Computed values

According to HSE03, the (100) facet of Ti5Te (Cmmm) (8.1 Å film) has a calculated band gap of 0.00 eV.
According to r2SCAN, the (101) facet of PtFeTa4 (P4/mcc) (3.9 Å film) has a density of states within about 0.2 eV of the Fermi level of 0.878 states/eV per atom.
At the r2SCAN level, Bi2O2S (Pnnm) shows a calculated band gap of 1.23 eV.
At the WC level, the (110) facet of PdLiH (P4/mmm) (9.7 Å film) shows a density of states within about 0.2 eV of the Fermi level of 0.193 states/eV per atom.
At the PBEsol level, a Zr substitutional on Hf (ZrHf) in HfSb (P213) (1 in 16) shows a substitution energy of -0.36 eV.
According to SevenNet-0 (machine-learned potential), PbAgCsF6 (P312) has a shear modulus (Hill average) of 5.51 GPa, a Young's modulus (Hill average) of 14.83 GPa, an elastic constant C11 of 29.18 GPa, an elastic constant C12 of 19.76 GPa, an elastic constant C13 of 9.86 GPa and an elastic constant C33 of 17.37 GPa.
At the rVV10 level, the neutral Zr vacancy (VZr) in TiZr2S6 (P-3m1) (36-atom cell) (remark: doubtful: the moment doesn't fit the electron count, so bands are partly filled on this k-mesh) shows a net spin moment of the cell of 0.667 μB and a largest spin moment on one atom of 0.118 μB.
At the vdW-DF-cx level, IrBaO2 (Cmcm) shows a volume of 17.1 Å³ per atom.